DFT results

[GGA-PBEsol] ordered W0.6Mo0.4(001) (C2/m), 5.0 Å film: work function = 3.9 eV
[r²SCAN] CoFe(11-20) (P-6m2), 8.6 Å film (remark: doubtful): work function = 4.5 eV
[GGA-PBE] antimony monophosphide, neutral antimony monovacancy in a sheet, under +4.5% of biaxial strain in its plane, 32-atom cell (remark: doubtful): work function = 4.2 eV
[r²SCAN] TiSSe, 2D sheet (remark: doubtful): work function = 5.5 eV